FeCr2O8(NO2) (C2/m) / r2SCAN+U+rVV10 shifted to the HSE06 gap / zero-frequency electronic refractive index: 2.19 / high-frequency dielectric constant: 4.80 / refractive index at 589 nm: 2.32 / optical birefringence (λ → ∞): 0.114 / optical birefringence at 589 nm: 0.126 / νd: 11
Ca5CrN5 (Pbcm) / r²SCAN / largest spin magnetic moment in an atom-centered sphere: 0.73 μ_B / average spin splitting within 1 eV below the valence band maximum: 0.001 eV / average spin splitting in the lowest 1 eV of unoccupied states: 0.008 eV / energy difference E_non-AM − EAM between the most stable non-altermagnetic and altermagnetic orders: 0.4 meV per magnetic atom
LaCuZn (P-6m2) / r²SCAN / λ at the reflectance dip: 400 nm / reflectance R(λ_dip): 43 %
stibivanite (VSb2O5) (C2/c) / r2SCAN+U / G-modulus: 23.7 GPa / tensile modulus: 55.4 GPa / Poisson ratio: 0.17 / density: 5.13 g/cc / bulk modulus B: 22.0 GPa / universal anisotropic index: 3.8; vs experimental value: density 5.12 g/cm³ (stibivanite)
rutile cobaltous fluoride / r2SCAN+U shifted to the HSE06 gap / index of refraction at 589 nm for light polarized perpendicular to the c-axis: 1.55 / refractive index along the c axis at 589 nm: 1.57; vs experimental value: refractive index 1.52 (at 589 nm, in the basal plane), refractive index 1.547 (at 589 nm, along c)
ZrCuZnSn (Pmmm) / r²SCAN / number of electrons in occupied 5s states per Sn atom: 1.4 / occupied Sn 5s band centre relative to EF: -8.09 eV / number of electrons in occupied 5p states per Sn atom: 3.2 / occupied Sn 5p band centre relative to EF: -3.46 eV
Ru2ZrGa (P4/mmm) / r²SCAN / Re(ε) at 633 nm: 15 / Im(ε) at 633 nm: 20
FeRh4CuAl2 (P4/mmm) / r²SCAN / ε2 at 3 eV excluding the intraband (Drude) term: 17 / ε2 at 5 eV excluding the intraband (Drude) term: 5.2
Cs2NaPuF6 (Fm-3m) / HSE / calculated energy band gap: 4.08 eV
TaWRh6 (P4/mmm) / r²SCAN / R(450 nm): 66 % / R(550 nm): 65 % / R(633 nm): 63 % / R(650 nm): 63 %
Sr2LaBiO6 (P2_1/c) / r²SCAN / bandgap pressure coefficient αP: 36.3 meV/GPa / calculated ∂Eg/∂(ln V): -4.26 eV / calculated hydrostatic deformation potential of the lowest direct gap (dE/d ln V): -5.67 eV / bulk modulus B: 117 GPa
VCoNi14 (Amm2) / r²SCAN / plasma frequency: 3.63 eV / r.m.s. Fermi speed: 2.18 ×10⁵ m/s / interconnect figure of merit ρλ: 9.97 ×10⁻¹⁶ Ω m² / ωp,min: 3.00 eV / maximum plasma frequency: 4.01 eV / ρλ product along the best axis: 8.01 ×10⁻¹⁶ Ω m²
IrZn15 (P-6m2) / r²SCAN / ε2 at 0.5 eV excluding the intraband (Drude) term: 141 / ε2 at 0.75 eV excluding the intraband (Drude) term: 76 / ε2 at 1 eV excluding the intraband (Drude) term: 44 / ε2 at 1.25 eV excluding the intraband (Drude) term: 28 / ε2 at 1.5 eV excluding the intraband (Drude) term: 27 / ε2 at 2 eV excluding the intraband (Drude) term: 30
CaMgAgGe2 (I-4m2) / r²SCAN / Re(ε) at 633 nm: 3.4 / Im(ε) at 633 nm: 19
Ni2CrO2(BO3) ludwigite / r2SCAN+U / formation energy from the elements: -2.01 eV/atom
Na3YI6 (C2) / r2SCAN+rVV10 shifted to the HSE06 gap / photon energy hν at the 1 per micron onset of direct absorption: 4.45 eV / calculated absorption edge offset above Eg: 0.21 eV / photon energy hν at the 10 per micron onset of direct absorption: 4.58 eV / optical absorption coefficient for vertical transitions at a wavelength of 589 nm: 0.00 per μm / theoretical maximum power conversion efficiency of a 0.5 μm thick solar cell from direct absorption: 0.0 %